Compound & Case & Method & Remark & Result \\
\hline
elemental silicon & C-vacancy pair (CSi–VSi), net spin 1 μB at charge +1 and 0 μB at charge 0 & HISS & the spin is unsure; may be a broken-symmetry spin state; the carrier changes its orbital on the way; such barriers missed their lab check, and real ones can be far lower & Marcus activation energy for electron capture by the defect in charge state +1 1.20 eV; hole capture barrier E$_b$ (classical, CCD, initial charge state q = 0) 0.19 eV; Marcus barrier for hole capture in charge state 0 0.04 eV \\
4H-carborundum & Tc dopant on a Si site (TcSi), on the quasi-cubic site of Si, net spin 2 μB at charge +1 and 1 μB at charge 0 & HISS & such barriers missed their lab check, and real ones can be far lower & Marcus activation energy for electron capture by the defect in charge state +1 2.24 eV; hole capture barrier E$_b$ (classical, CCD, initial charge state q = 0) 2.26 eV; Marcus barrier for hole capture in charge state 0 2.18 eV \\
zinc-blende SiGe & Ga-vacancy pair (GaSi–VSi), an ordered alloy, net spin 0 μB at charge +1 and 1 μB at charge 0 & DD-r²SCAN & the same atoms are lower as another defect; such barriers missed their lab check, and real ones can be far lower & Marcus activation energy for electron capture by the defect in charge state +1 1.99 eV; hole capture barrier E$_b$ (classical, CCD, initial charge state q = 0) 0.00 eV; Marcus barrier for hole capture in charge state 0 0.00 eV \\
germanium & H interstitial (H$_{i}$), net spin 0 μB at charge +1 and 1 μB at charge 0 & HISS & one charge is never the lowest (negative U); such barriers missed their lab check, and real ones can be far lower & Marcus activation energy for electron capture by the defect in charge state +1 0.06 eV \\